Simulation summary

Within r2SCAN meta-GGA, an extra F atom in amorphous W2C (in one cell, at the most stable site, with nearby atoms W 2.01, W 2.16, C 2.45 Å away) (remark: a most stable site has a host atom moved to another place, and a lower one may have been missed; a learned potential made the glass) is found to have a vibrational frequency of F in the fixed host (lowest of three modes) of 292 cm⁻¹, a vibrational frequency of F in the fixed host (middle of three modes) of 324 cm⁻¹ and a vibrational frequency of F in the fixed host (highest of three modes) of 511 cm⁻¹.

the transition state for diffusion of F into the Mo/Si-terminated tetragonal MoSi2(110) surface (the most weakly bound atom of an adsorbed layer of 5.6 F atoms/nm² (3 per cell), with the others left on the surface, between its most stable site on the surface and that 2.15 to 4.3 Å deep) was studied in rev-vdW-DF2 (remark: rough, as the saddle is mainly a motion of other atoms; the saddle leads to a state with a displaced host atom), where its vibrational frequency of F in the fixed host (lower of two modes across the path) equals 326 cm⁻¹ and its vibrational frequency of F in the fixed host (higher of two modes across the path) equals 370 cm⁻¹.

Within rev-vdW-DF2, F/Ru(0001) (least strongly bound atom of the F adlayer (5.2 nm⁻², 3 per cell), lowest-energy site, other adatoms remaining on the surface) is found to have a vibrational frequency of F in the fixed host (lowest of three modes) of 82 cm⁻¹, a vibrational frequency of F in the fixed host (middle of three modes) of 85 cm⁻¹ and a vibrational frequency of F in the fixed host (highest of three modes) of 349 cm⁻¹.

Within rev-vdW-DF2, the transition state for diffusion of F into the N-terminated ε-TaN(10-11) surface (the most weakly bound atom of an adsorbed layer of 4.8 F atoms/nm² (4 per cell), with the others left on the surface, between its most stable site up to 2.15 Å deep and that 2.15 to 4.3 Å deep) (remark: the saddle leads to a state with a displaced host atom) is found to have a vibrational frequency of F in the fixed host (lower of two modes across the path) of 507 cm⁻¹ and a vibrational frequency of F in the fixed host (higher of two modes across the path) of 650 cm⁻¹.